Calculated properties

At the QSGW level, ordered Mg0.75Zn0.25O (Pm-3m) shows a theoretical smallest direct gap of 7.247 eV.
According to r2SCAN meta-GGA, ordered ZnS0.4Se0.2Te0.4 (R3m) (+0.5% uniaxial strain along [1-100]) has a theoretical smallest direct gap of 0.837 eV.